zero-bias MIM junction of FE HfO<sub>2</sub>(111) (Pca2_1) with Ru(0001) on both sides, 6 cation planes thick, hcp Ru strained to fit the film, abrupt single-domain model, polarization counted from cubic fluorite, with 1/2 O removed and 1/2 N added for each outermost cation at its top interface, polarized away from the top interface by r²SCAN+rVV10 (remark: the same calculation in HSE06 missed its lab check) -> conduction-band offset from the electrode Fermi level (P away from the interface) 2.02 eV, electron barrier height for polarization directed toward the interface 2.34 eV, p-type SBH (polarization away from the interface) 2.94 eV, p-type SBH (polarization into the interface) 2.62 eV
short-circuited RuO<sub>2</sub>(100)/Hf<sub>0.5</sub>Zr<sub>0.5</sub>O<sub>2</sub>(001)/RuO<sub>2</sub>(100) capacitor with a polar Pca2_1 film and O-terminated electrodes, 8 cation planes thick, ordered alloy, rutile RuO2 strained to fit the film, abrupt single-domain model, polarization counted from cubic fluorite, with 1/2 H added for each outermost cation at its top interface, polarized toward the top interface by spin-polarized r²SCAN+rVV10 on geometries relaxed without spin (remark: the same calculation in HSE06 missed its lab check; an electrode reconstructed; sensitive to spin) -> conduction-band offset from the electrode Fermi level (P away from the interface) 3.60 eV, electron barrier height for polarization directed toward the interface 2.14 eV, p-type SBH (polarization away from the interface) 1.00 eV, p-type SBH (polarization into the interface) 2.46 eV
short-circuited TiN(111)/Hf<sub>0.5</sub>Zr<sub>0.5</sub>O<sub>2</sub>(001)/TiN(111) capacitor with a polar Pca2_1 film and Ti-terminated electrodes, 8 cation planes thick, ordered alloy, rock-salt TiN strained to fit the film, abrupt single-domain model, polarization counted from cubic fluorite, with Zr in place of all the outermost cations at its top interface, polarized away from the top interface by PBEsol with a finer k-mesh on r²SCAN+rVV10 geometries (remark: the same calculation in HSE06 missed its lab check; the film became distorted at an interface) -> conduction-band offset from the electrode Fermi level (P away from the interface) 0.84 eV, electron barrier height for polarization directed toward the interface 0.31 eV, p-type SBH (polarization away from the interface) 3.17 eV, p-type SBH (polarization into the interface) 3.70 eV
a shorted capacitor of wurtzite Al0.67Sc0.33N (0001) between Mo(110) electrodes, 8 cation planes thick, ordered alloy with zigzag chains of the rarer cation, at -1% biaxial strain, bcc Mo strained to fit the film, abrupt single-domain model by TASK on r²SCAN+rVV10 geometries (remark: the same calculation in HSE06 missed its lab check; the electrode is strained by up to 5.3%) -> conduction-band offset from the electrode Fermi level (P away from the interface) 1.35 eV, electron barrier height for polarization directed toward the interface 1.22 eV, p-type SBH (polarization away from the interface) 2.63 eV, p-type SBH (polarization into the interface) 2.76 eV
a shorted capacitor of wurtzite AlN (0001) between Pt(111) electrodes, 8 cation planes thick, fcc Pt strained to fit the film, abrupt single-domain model, with 1/3 N added for each outermost cation at its top interface, polarized toward the top interface by LDA on r²SCAN+rVV10 geometries (remark: the same calculation in HSE06 missed its lab check; an electrode reconstructed) -> conduction-band offset from the electrode Fermi level (P away from the interface) 3.09 eV, electron barrier height for polarization directed toward the interface 2.64 eV, p-type SBH (polarization away from the interface) 1.21 eV, p-type SBH (polarization into the interface) 1.66 eV
zero-bias MIM junction of FE Hf<sub>0.5</sub>Zr<sub>0.5</sub>O<sub>2</sub>(001) (Pca2_1) with Mo(110) on both sides, 8 cation planes thick, ordered alloy, bcc Mo strained to fit the film, single domain, polarization counted from cubic fluorite, with In in place of all the outermost cations and 1/2 O removed for each outermost cation at its top interface, polarized away from the top interface by PBEsol on r²SCAN+rVV10 geometries (remark: the same calculation in HSE06 missed its lab check; an interface reacted) -> conduction-band offset from the electrode Fermi level (P away from the interface) 2.94 eV, electron barrier height for polarization directed toward the interface 1.16 eV, p-type SBH (polarization away from the interface) 0.97 eV, p-type SBH (polarization into the interface) 2.75 eV
zero-bias MIM junction of FE Hf<sub>0.5</sub>Zr<sub>0.5</sub>O<sub>2</sub>(001) (Pca2_1) with W(110) on both sides, 8 cation planes thick, ordered alloy, bcc W strained to fit the film, abrupt single-domain model, polarization counted from cubic fluorite, with Mg in place of all the outermost cations and 1 O removed for each outermost cation at its top interface, polarized away from the top interface by r²SCAN+rVV10 (remark: the same calculation in HSE06 missed its lab check; the film became distorted at an interface) -> conduction-band offset from the electrode Fermi level (P away from the interface) 2.69 eV, electron barrier height for polarization directed toward the interface 1.95 eV, p-type SBH (polarization away from the interface) 1.94 eV, p-type SBH (polarization into the interface) 2.69 eV
a shorted capacitor of polar (Pca21) Hf0.5Zr0.5O2 (001) between Nb(001) electrodes, 8 cation planes thick, ordered alloy, bcc Nb strained to fit the film, abrupt single-domain model, polarization counted from cubic fluorite by r²SCAN+rVV10 (remark: the same calculation in HSE06 missed its lab check) -> conduction-band offset from the electrode Fermi level (P away from the interface) 1.39 eV, electron barrier height for polarization directed toward the interface 1.06 eV, p-type SBH (polarization away from the interface) 3.22 eV, p-type SBH (polarization into the interface) 3.54 eV